{"formula": "tetragonal Ni6RhW", "sg": "I4/mmm", "xc": "SevenNet-l3i5 (machine-learned potential)", "remark": "without LO-TO splitting", "highest Γ-point phonon frequency [1/cm]": 258}
{"formula": "monoclinic CuMg3Sr", "sg": "P2_1/m", "xc": "GGA-PBEsol", "remark": "without LO-TO splitting", "highest Γ-point phonon frequency [1/cm]": 273}